a shorted capacitor of polar (Pca21) Hf0.5Zr0.5O2 (001) between W(110) electrodes, 8 cation planes thick, ordered alloy, bcc W strained to fit the film, abrupt single-domain model, polarization counted from cubic fluorite, with 1/2 O removed and 1/2 F added for each outermost cation at its top interface, polarized toward the top interface; HSE06 band edges on the r2SCAN+rVV10 line-up (remark: this method missed its lab check); electron barrier height for polarization directed away from the interface: 2.07 eV; electron barrier Φe at the interface with positive bound polarization charge: 2.19 eV; hole barrier Φh at the interface with negative bound polarization charge: 3.70 eV; p-type SBH (polarization into the interface): 3.58 eV
tetragonal BaTiO3(001) film (space group P4mm) between two short-circuited SrO-terminated SrRuO3(001) electrodes, 25 cation planes thick, ending in TiO2, cubic perovskite SrRuO3 strained to fit the film, abrupt single-domain model; PBEsol with a finer k-mesh on r2SCAN+rVV10 geometries (remark: the same calculation in HSE06 missed its lab check; a band edge is near the Fermi level in r2SCAN+rVV10, so carriers may spill into the film); electron barrier height for polarization directed away from the interface: 0.89 eV; electron barrier Φe at the interface with positive bound polarization charge: 0.08 eV; hole barrier Φh at the interface with negative bound polarization charge: 0.92 eV; p-type SBH (polarization into the interface): 1.73 eV
wurtzite Al0.67Sc0.33N(0001) film sandwiched between two Pt(111) electrodes under short-circuit boundary conditions, 8 cation planes thick, ordered alloy with zigzag chains of the rarer cation, fcc Pt strained to fit the film, abrupt single-domain model, with 1/3 N removed for each outermost cation at its top interface, polarized away from the top interface; PBEsol with a finer k-mesh on r2SCAN+rVV10 geometries (remark: the same calculation in HSE06 missed its lab check); electron barrier height for polarization directed away from the interface: 1.34 eV; electron barrier Φe at the interface with positive bound polarization charge: 1.87 eV; hole barrier Φh at the interface with negative bound polarization charge: 1.53 eV; p-type SBH (polarization into the interface): 1.00 eV
short-circuited Ru(0001)/Hf0.5Zr0.5O2(111)/Ru(0001) capacitor with a polar Pca2_1 film, 6 cation planes thick, ordered alloy, hcp Ru strained to fit the film, abrupt single-domain model, polarization counted from cubic fluorite, with W in place of all the outermost cations and 1 O added for each outermost cation at its top interface, polarized toward the top interface; RPBE on r2SCAN+rVV10 geometries (remark: the same calculation in HSE06 missed its lab check; the film became distorted at an interface); electron barrier height for polarization directed away from the interface: 1.59 eV; electron barrier Φe at the interface with positive bound polarization charge: 1.25 eV; hole barrier Φh at the interface with negative bound polarization charge: 2.62 eV; p-type SBH (polarization into the interface): 2.96 eV